DFT results

amorphous gallium-zinc oxide (2:1 Ga:Zn), O atom (neighbours Ga at 1.88 Å (which has 4 O), Ga at 1.91 Å (4 O), Ga at 1.91 Å (4 O); 2.65 Å from the defect) at interstitial H (charge -1; as H on metal; nearest metals Zn at 1.7 Å, Zn at 1.7 Å, Ga at 2.5 Å, Ga at 3.1 Å and Ga at 3.3 Å) by r2SCAN ΔSCF (remark: not checked against measurements; a learned potential made the glass; usually not the lowest form at this charge; includes a lasting rearrangement of the glass; without the cell's charged background, about 0.2 eV higher per unit of positive charge) → O 1s chemical shift in binding energy, referenced to the average of all O sites in the defect-free film 0.55 eV
amino-functionalized (001) facet of monoclinic-phase HfO₂, carrying 3.8 NH₂ bridges and 3.8 OH bridges per nm², O atom (in CO2; bonded to C, and to Hf of the surface) of reacted CO2 (turned into CH2NO2 (with NH2 from the slab, on Hf)), coverage 0.95 × 10¹⁴ cm⁻² by PBEsol ΔSCF on r2SCAN+rVV10 geometries (remark: not checked against measurements; the surface is metastable, as it has a lower form; other products may be lower) → O 1s XPS chemical shift referenced to the O atom bonded to C in the free CO₂ molecule -4.97 eV
monoclinic HfO₂(001)/amorphous SiO₂ stack, O atom (bonded to 1 H at 0.97 Å and 2 Hf at 2.03 to 2.18 Å; bonded to the added H; 0.1 Å into the monoclinic HfO2 from the interface) at an O vacancy with added 2 H (charge +4; 0.5 Å into the amorphous SiO2 from the interface) in a stack by PBEsol ΔSCF on HSE06 geometries (remark: atoms' shifts narrowly missed their lab check; one small model of the interface; atoms move off their sites; the passivant doesn't stay bonded at the defect) → EB(O 1s) − mean EB(O 1s, interior of defect-free monoclinic HfO₂) 2.68 eV, initial-state contribution to the O 1s core-level shift relative to the average line inside defect-free monoclinic HfO₂ 1.79 eV, final-state (screening) contribution to the O 1s binding-energy shift with respect to the mean peak position inside the monoclinic HfO₂ without the defect 0.89 eV
amorphous In-Ga-Zn-O (In:Ga:Zn = 2:3:1), O atom (of a hydroxyl; neighbours Zn at 1.88 Å (which has 4 O), In at 2.11 Å (6 O); H at 0.980 Å; 0.98 Å from the defect) at interstitial H (charge -1; as a hydroxyl; nearest metals Zn at 2.3 Å, Ga at 2.5 Å, In at 2.7 Å, In at 3.0 Å and Ga at 3.1 Å) by HSE06 ΔSCF on r2SCAN geometries (remark: a learned potential made the glass; it may ionize in a larger cell; metals trap two of the electrons, and in HSE06 such forms are almost never as stable as charge +1; includes a lasting rearrangement of the glass; without the cell's charged background, about 0.2 eV higher per unit of positive charge) → O 1s chemical shift in binding energy, referenced to the average of all O sites in the defect-free film 0.66 eV
hydroxylated hexagonal La2O3(0001), with 10.0 OH per nm², O atom (bonded to H and C, and to La of the surface; donating an H bond to O) of intact adsorbed MeOH, coverage 0.83 per nm² by PBEsol ΔSCF on r2SCAN+rVV10 geometries (remark: not checked against measurements; one of several forms of this termination; the surface is metastable, as it has a lower form; a bond of the surface opens; a little less sure, as it converged slowly) → O 1s CLS (ref. O bonded to H and C in MeOH gas) -2.79 eV
amorphous Ga-Zn oxide (Ga:Zn = 1:1), O atom (of those within 4 Å) whose 1s level changes most at an O vacancy (charge 0) by HSE06 ΔSCF on r2SCAN geometries (remark: not checked against measurements; a learned potential made the glass; some sites include a lasting rearrangement of the glass) → avg. ΔBE(O 1s) (4 sites bonded to 3 Ga, vs. mean O BE of the defect-free film) 0.23 eV, chemical shift of the O 1s binding energy with respect to its average in the defect-free film, averaged over the 6 O atoms bound to 1 Ga and 2 Zn -0.62 eV, chemical shift of the O 1s binding energy with respect to its average in the defect-free film, averaged over the 5 O atoms bound to 1 Ga and 3 Zn -0.14 eV